At the r2SCAN+U level, CeU4O10 [I4/mmm] shows a net magnetization of 0.53 Bohr magnetons per atom.
According to r2SCAN, CrCoIr2 [Cmcm] has a R(450 nm) of 65 %, a R(550 nm) of 66 %, a R(633 nm) of 68 % and a R(650 nm) of 67 %.
At the r2SCAN+rVV10 level, LaPS4 [P21/m] shows an average Bader charge of La of 1.96 e, an average Bader charge of P of 1.65 e and an average Bader charge of S of -0.90 e.
According to r2SCAN, Pd3Tl2Se2 [R-3m] has an incompressibility of 54 GPa.
According to r2SCAN+U, CaMnTi(PO4)3 [Cc] has a Bader volume averaged over Ca sites of 13.2 Å^3, a Bader volume averaged over Mn sites of 7.6 Å^3, a Bader volume averaged over Ti sites of 6.9 Å^3, a Bader volume averaged over P sites of 2.8 Å^3 and a Bader volume averaged over O sites of 15.9 Å^3.
At the r2SCAN level, Y5Ir2 [C2/c] shows a worst-axis ρ0λ of 40.8 ×10⁻¹⁶ Ω m².
According to r2SCAN, ordered Hf0.5Zr0.5Ga [Amm2] has a density of states at the Fermi level of 0.50 per eV per atom.
According to r2SCAN+rVV10, BaNbAs [P4/nmm] has an interband ε2 averaged over 800–2500 nm of 13.